Computed values

PBE+D3(BJ) run on ZrTiS6 [Pm] finished: mean spacing of the layers = 8.706 Å
PBEsol run on ordered Ta0.5Nb0.5P [Pc, monoclinic] finished: shear modulus (Hill average) = 120.3 GPa, Young's modulus (Hill average) = 303.3 GPa, Poisson's ratio (Hill average) = 0.260, longitudinal speed of sound in a polycrystal = 6.426 km/s, transverse speed of sound in a polycrystal = 3.659 km/s, elastic Debye temperature = 485.5 K
r²SCAN run on Li2Mg [Cmcm], neutral Li-on-Mg antisite, 36-atom cell finished: mean outward shift of the defect site's first shell of neighbours = 0.004 Å, largest shift of a host atom = 0.066 Å
revTPSS run on zinc-blende ScN [F-43m], neutral Li interstitial, 32-atom cell, N-rich (remark: doubtful: it includes the strain energy of another functional's geometry) finished: formation energy = 0.2 eV
r²SCAN run on ordered Mg0.75Zn0.25O [P3m1, trigonal], point defect In_Zn, site fraction 1/4 finished: lattice constant a = 3.265 Å, lattice constant c = 10.54 Å, mean distance from the doped site to its 4 nearest neighbours = 2.118 Å, change in volume per atom = 2.848 %
PET-OMat-S (machine-learned potential) run on lanthanum scandium hydride (LaScH4) [R-3m, rhombohedral], point defect V_Sc^{0}, relative to the pure elements, supercell of 24 atoms finished: formation energy = 3.2 eV
PBE run on Ga4TeSeS2, freestanding sheet finished: lattice constant a = 3.812 Å, lattice constant b = 6.560 Å, mean distance to the nearest neighbour = 2.425 Å, height between the outermost atoms = 5.054 Å, mean distance from Ga to its 4 nearest neighbours = 2.479 Å
LDA run on tantalum tin selenide (TaSnSe4) [P2/m, monoclinic] finished: density of states within about 0.4 eV of the Fermi level = 0.372 states/eV per atom